DFT results

According to r2SCAN, the (11-20) facet of RaSnF6 (R-3, No. 148) has a surface energy per unit area of 0.3 J m-2.
At the r2SCAN level, the (001) face of FeNi<sub>2</sub> (I4<sub>1</sub>/amd) shows a surface energy per unit area of 2.4 J m-2.
At the r2SCAN level, the (100) face of defect chalcopyrite MnGa<sub>2</sub>S<sub>4</sub> shows a surface energy per unit area of 0.6 J m-2.
At the r2SCAN+rVV10 level, the (12-32) face of Pb<sub>3</sub>Te<sub>2</sub>Se (P-3m1) shows a surface energy per unit area of 0.4 J m-2.
At the r2SCAN level, the (100) surface of CaGa2O4 (P21/c) shows a surface energy per unit area of 0.9 J m-2.
At the r2SCAN+rVV10 level, the (101) surface of chalcopyrite MgSnAs2 (I-42d) shows a surface energy per unit area of 0.8 J m-2.
According to r2SCAN, the (110) surface of Mg2Au (P4/nmm) has a surface energy per unit area of 0.8 J m-2.
According to r2SCAN, the (331) face of Y<sub>2</sub>Pd<sub>2</sub>O<sub>7</sub> (Fd-3m) (remark: may be polar) has a surface energy per unit area of 1.8 J m-2.